Calculated properties

CoPd3S4 (P42/m) / GGA-PBEsol / density 6.54 g/cm^3 / formation energy ΔE$_{cp}$ relative to the most competing phases 126 meV/atom / electronic DOS g(E$_{F}$) 0.61 per eV per atom
CrZn$_{3}$N$_{4}$ (#215) / r²SCAN / heat of formation -0.22 eV atom⁻¹
Ga4O5 (C2/c) / r²SCAN / heat of formation -1.88 eV atom⁻¹
GeAs$_{2}$Se$_{5}$ (#4) / r²SCAN+rVV10 / density 4.77 g/cm^3 / formation energy ΔE$_{cp}$ relative to the most competing phases 25 meV/atom / cohesive energy 3.14 eV atom⁻¹
SnCoY$_{2}$O$_{6}$ (#14) / HSE06+D3 / heat of formation -2.77 eV atom⁻¹
NiCu$_{2}$O$_{4}$ (#15) / r²SCAN+U / mean atomic volume 9.7 Å3/atom
HfSi$_{3}$ (#51) / r²SCAN / net magnetization 0.00 μB per atom
GdV (Cmcm) / r²SCAN / density 7.13 g/cm^3 / formation energy ΔE$_{cp}$ relative to the most competing phases 57 meV/atom / cohesive energy 4.29 eV atom⁻¹ / electronic DOS g(E$_{F}$) 1.00 per eV per atom
AgMoBaP$_{3}$ (#6) / r²SCAN / density 5.46 g/cm^3 / formation energy ΔE$_{cp}$ relative to the most competing phases 75 meV/atom / cohesive energy 4.11 eV atom⁻¹ / electronic DOS g(E$_{F}$) 0.22 per eV per atom
BiAlO3 (Cc) / G0W0 with spin-orbit coupling / calculated bandgap 4.44 eV
Mn$_{2}$NiLaN$_{3}$ (#182) / r²SCAN / net magnetization 0.00 μB per atom
PbAgAu$_{2}$ (#225) / r²SCAN+rVV10 / mean atomic volume 20.0 Å3/atom
OsFeO$_{4}$ (#65) / r²SCAN / net magnetization 0.40 μB per atom
Cr$_{2}$Ge (#164) / r²SCAN / mean atomic volume 15.2 Å3/atom
SrTeF$_{6}$ (#148) / r²SCAN / density 4.98 g/cm^3 / formation energy ΔE$_{cp}$ relative to the most competing phases 129 meV/atom / cohesive energy 4.05 eV atom⁻¹
MnP-type NiSi (#62) / r²SCAN / density 6.06 g/cm^3 / cohesive energy 5.14 eV atom⁻¹ / electronic DOS g(E$_{F}$) 0.248 per eV per atom [measured: density 5.927 g/cm³ (X-ray)]
Cr$_{2}$SiBi (#2) / r²SCAN+rVV10 / density 7.65 g/cm^3 / formation energy ΔE$_{cp}$ relative to the most competing phases 89 meV/atom / cohesive energy 3.79 eV atom⁻¹ / electronic DOS g(E$_{F}$) 0.44 per eV per atom
FeBiSiO$_{5}$ (#15) / HSE / calculated bandgap 3.57 eV
CuCo$_{2}$Y (#166) / r²SCAN / mean atomic volume 14.9 Å3/atom
ReTe$_{2}$Cl$_{12}$ (#2) / r²SCAN+rVV10 / density 3.56 g/cm^3 / formation energy ΔE$_{cp}$ relative to the most competing phases -16 meV/atom / cohesive energy 2.77 eV atom⁻¹
Mn$_{4}$ZnS$_{5}$ (#119) / r²SCAN / density 3.53 g/cm^3 / formation energy ΔE$_{cp}$ relative to the most competing phases 5 meV/atom / cohesive energy 4.00 eV atom⁻¹
Ta$_{2}$MgN$_{4}$ (#122) / PET-MAD, harmonic, on a structure that the potential relaxed and DFT didn't / minimum optical mode frequency at Γ from a machine-learning force field (MLFF, imaginary modes negative) 45 cm⁻¹ / MLIP highest zone-center phonon frequency without the non-analytical correction 753 cm⁻¹ / phonon ω$_{min}$ over cell-doubling q (ML potential, < 0 if imaginary) 11 cm⁻¹ / imaginary soft-mode frequency from an ML potential (most negative value, 0 if none) 0 cm⁻¹ / upper limit of the phonon spectrum predicted by an ML potential 772 cm⁻¹ / ⟨ω$_{ph}$⟩ (ML potential) 394 cm⁻¹
Fe$_{7}$MnB$_{4}$ (#38), double counting: fixed, bands: pbesol, kelvin: 600 / PBEsol+DMFT at 600 K with a fixed double counting / relative DMFT spectral weight of the magnetic ions at the poorer gap edge (taken as 0 for no gap or a gap set by a wide band) 0.00 %
CuSn3As5 (P1), no spin / r²SCAN+rVV10 / mean atomic volume 25.8 Å3/atom